DFT results

| Compound | Functional | Remark | Result |
|---|---|---|---|
| P63/mmc Zn(0001) on Pm-3m LaAlO3(110) | r2SCAN+rVV10 | this method failed a lab check: work of separation | work of separation 0.70 J m-2 |
| 1L α-In2Se3 (octahedral In down) supported on Pt3Sn(111) | r2SCAN+rVV10 with HSE06 band edges | this method failed a lab check: a barrier's change between two contacts, against spectra | electron Schottky barrier -0.328 eV; hole Schottky barrier 1.865 eV |
| P63/mmc Ta3AlC2(0001) on P-4m2 InGaP2(112) [zincblende (110)] | r2SCAN+rVV10 | - | shortest nearest-neighbor distance across the interface 2.46 Å; interface dipole 0.68 eV |
| P63mc AlN(10-10)/P21/c Ba2TiO4(010) heterojunction | r2SCAN+rVV10 with HSE06 band edges | - | valence-band offset (AlN minus Ba2TiO4) -0.24 eV; conduction-band offset (AlN minus Ba2TiO4) -0.36 eV |
| I-42d AgInSe2(101) on I-42d CdSnAs2(101), fit 2 | r2SCAN+rVV10 with dielectric-dependent hybrid r2SCAN band edges | this method missed its lab check | valence-band offset (AgInSe2 minus CdSnAs2) -0.96 eV; conduction-band offset (AgInSe2 minus CdSnAs2) -0.11 eV |
| R-3 MgTiO3(0001) on Fm-3m SnTe(111) | r2SCAN+rVV10 | - | work of separation 0.49 J m-2; shortest nearest-neighbor distance across the interface 2.45 Å; interface dipole -0.87 eV |
| P6422 TaSi2(10-10) on P31c Si3N4(10-10) | r2SCAN+rVV10 | this method failed a lab check: work of separation | work of separation 2.54 J m-2 |
| R-3m B6P(0001) on Fm-3m ZrO2(111) | r2SCAN+rVV10 | - | work of separation 1.97 J m-2; shortest nearest-neighbor distance across the interface 1.42 Å; interface dipole 0.89 eV |